Calculated properties

Compound & Case & Functional & Remark & log10 of the reactive sticking probability at 300 °C, assuming no blocking by the layer \\
\hline
HCOOH(ads) → COOH(ads) + H(ads) on Mo(110) at a C$_{6}$H$_{6}$ precoverage of 1.7 nm⁻² & A = 1.75 nm² & harmonic transition-state theory on r2SCAN+rVV10//rev-vdW-DF2 & the same calculation in rev-vdW-DF2 missed its lab check on clean surfaces' barriers; the barrier may be too high, as the path starts above the reactants' lowest state; any barrier to entering the layer is left out & 0.0 \\
dissociation of adsorbed H$_{2}$O$_{2}$ into 2 adsorbed OH on Ir(111) at a Cl precoverage of 7.8 nm⁻² & A = 1.03 nm² & harmonic transition-state theory on r2SCAN+rVV10//rev-vdW-DF2 & the same calculation in rev-vdW-DF2 missed its lab check on clean surfaces' barriers; the saddle has no imaginary mode on a rigid slab; the layer rearranges into a higher form than its reference, and a lower one may exist; the search may have missed a lower arrangement of the layer; any barrier to entering the layer is left out; the saddle is mainly another motion than the bond's breaking & -0.1 \\
bond cleavage in N$_{2}$H$_{4}$* yielding NH$_{2}$NH* and H* on the (10$\bar{1}$5) facet of Ru after preadsorption of 1.8 C5H4Et per nm² & A = 1.69 nm² & harmonic transition-state theory on optB88-vdW//rev-vdW-DF2 & the same calculation in rev-vdW-DF2 missed its lab check on clean surfaces' barriers; any barrier to entering the layer is left out & 0.0 \\
transfer of one hydrogen atom from N$_{2}$H$_{4}$* to the surface, leaving NH$_{2}$NH*, on Rh(211) initially covered with 1.7 Cp rings/nm² & A = 1.78 nm² & harmonic transition-state theory on r2SCAN+rVV10//rev-vdW-DF2 & the same calculation in rev-vdW-DF2 missed its lab check on clean surfaces' barriers; the search may have missed a lower arrangement of the layer; any barrier to entering the layer is left out; the slab's lower magnetic state isn't used & 0.0 \\